[r2SCAN+rVV10] In2GeS (space group I-42d): bulk modulus B_0 = 54 GPa
[r2SCAN meta-GGA] Be8Cd7PbSn16P32 (space group P-4), (211) surface: surface formation energy = 0.79 J/m^2
[r2SCAN meta-GGA] Mn2Ni (space group I4/mmm), (105) surface: E_vac − E_F = 4.09 eV
[r2SCAN meta-GGA] ordered Ga0.75Al0.25N (space group Cm): bulk modulus B_0 = 201 GPa
[r2SCAN meta-GGA] Zn2Ti4O (space group C2/m), (111) surface plane: surface formation energy = 1.86 J/m^2
[r2SCAN meta-GGA] ThBeN (space group Cmcm): volumetric mass density = 9.33 g/cm3, energy relative to competing phases = 23 meV atom⁻¹, cohesive energy (E_coh) = 6.01 eV/atom, density of states at the Fermi energy = 0.34 per eV per atom
[optB86b-vdW] chalcopyrite CdGeP2 (space group I-42d): ΔH_f = -0.09 eV/atom [experimental value: formation enthalpy -97.2 kJ/mol]
[r2SCAN+rVV10] In36RhTe17Se18 (space group P3m1): ΔH_f = -0.49 eV/atom
[r2SCAN meta-GGA] Al3Ag2Ca (space group P6/mmm), neutral Al vacancy defect (Vac_Al), Al-rich: formation enthalpy = 1.16 eV
[r2SCAN meta-GGA] In3RhMgY (space group Pmma): volumetric mass density = 7.16 g/cm3, energy relative to competing phases = -19 meV atom⁻¹, cohesive energy (E_coh) = 3.67 eV/atom, density of states at the Fermi energy = 0.32 per eV per atom
[r2SCAN meta-GGA] Nb2SrBa3O9 (space group P-3m1): bulk modulus B_0 = 97 GPa
[r2SCAN meta-GGA] Sc2Mg3Tl3 (space group Pmmm): degree of elongation of the equilibrium particle shape = 1.04, Wulff shape flatness = 1.056, ⟨γ⟩_Wulff = 0.90 J/m^2, energy of formation for a particle 5 nanometres in size = -0.060 eV/atom, sphericity of the Wulff shape = 0.93
[HSE06 with spin-orbit coupling where it matters, averaged at 300 K, over all directions] Cu3GeP7 (space group P21/m): avg. m_h* at the HSE06 level = 0.53 m₀
[derived from HSE06, and from the study of doping limits (r2SCAN, against HSE06's band edges)] MgAg2GeTe4 (space group I-4): energy difference between the n-type and p-type doping limits = 0.50 eV
[r2SCAN+rVV10] RhNiBa2 (space group R3m): volume per atom = 33.0 Å³ per atom
[r2SCAN meta-GGA] RuLa5Te4 (space group C2/m): volumetric mass density = 6.52 g/cm3, energy relative to competing phases = 17 meV atom⁻¹, cohesive energy (E_coh) = 5.03 eV/atom, density of states at the Fermi energy = 0.79 per eV per atom
[r2SCAN meta-GGA] InAg3Sr2 (space group Cm): ΔH_f = -0.34 eV/atom
[r2SCAN+U+rVV10, without spin-orbit coupling, over all directions] double perovskite UNiSr2O6 (remark: or more): average electron effective mass = 50.00 m₀
[r2SCAN+rVV10] Ca3MoO6 (space group R-3): modulus of elasticity in shear = 51 GPa, Young's modulus = 134 GPa
[r2SCAN meta-GGA] ZnNiPr2 (space group Amm2) (remark: 4f moments left out): net magnetic moment μ = 0.00 μB per atom
[r2SCAN meta-GGA] Ta7Y8Sr16SbO48 (space group I4/m): volume per atom = 14.1 Å³ per atom
[r2SCAN+rVV10] WBiBaKO6 (space group F-43m) (remark: with spin-orbit coupling): energy relative to competing phases = 52 meV atom⁻¹
[r2SCAN+D4] orthorhombic SiAs2 (space group Pbam): volumetric mass density = 4.20 g/cm3, energy relative to competing phases = -30 meV atom⁻¹ [experimental value: density 4.3 g/cm³]
[r2SCAN meta-GGA] γ-Ni31Si12, (01-12) surface plane, no spin: surface formation energy = 2.23 J/m^2